{"formula": "bare NiAl(110)", "case": "C atom (bonded to 2 H and C, and to Ni of the surface; one of 2 alike) of intact adsorbed C2H4, coverage 1.08 per nm²", "xc": "PBEsol ΔSCF on r2SCAN+rVV10 geometries", "remark": "its lab check passed, but had no case like this", "core-level C 1s binding energy (from the Fermi level, calibrated to one measured line) [eV]": 284.06}